Simulation summary

Q: What does r²SCAN give for La2Pt4BiSb3 (space group P-4m2)?
A: The colour CIELAB (L*) is 76, the colour CIELAB (a*) is -1, the colour CIELAB (b*) is 4 and the colour CIELAB (C*) is 4.

Q: What does r²SCAN give for Zr3Ga (space group I4/mmm)?
A: The colour CIELAB (L*) is 79, the colour CIELAB (a*) is 0.00, the colour CIELAB (b*) is -1 and the colour CIELAB (C*) is 1.